Tris(dimethylamino)silane adsorbed on a full inhibitor layer of (dimethylamino)trimethylsilane (bound by SiMe3(NMe2) + H* → SiC3H9* + C2H7N; 2.8 per nm²), less one molecule per cell, on a-SiO₂ with an OH site density of 4.1 sites/nm² (1.45 nm² of surface per supercell) was studied in transition-state theory on rev-vdW-DF2//r2SCAN+rVV10 (remark: not checked against measurements; one patch of a glass that a learned potential made; the slab has a lower form; with estimated vibrations), where its log10[k_des,mol (s⁻¹)] at 150 °C equals 12.1.